When Rh₆Al₆Si₂Ge (#148) is calculated with MS0 (remark: doubtful: it includes the strain energy of another functional's geometry), the ΔH_mix relative to Rh₂Al₂Si (P3̄m1) and Rh₂Al₂Ge (P3̄m1) is 0.579 meV atom⁻¹.